First-principles data

transition-state theory on r2SCAN+rVV10 gives the reaction MoCl5 → MoCl4* + Cl* at a full inhibitor layer of diethyl sulfide (bound by Et2S → C2H5S* + C2H5*; 2.7 per nm²) on bare tungsten(110) (10 Pa gas pressure, 1.48 nm² cell) (remark: not checked against measurements; from a constrained structure, not a true saddle; the inhibitors move aside, over an unknown barrier; the product can fall back, so it assumes a further step that takes 1 s; with estimated vibrations) a log10(net TOF / s⁻¹) at 250 °C, without competing reactions of -5.6, a log10(net TOF / s⁻¹) at 400 °C, without competing reactions of -4.1 and a log10(net TOF / s⁻¹) at 550 °C, without competing reactions of -3.2.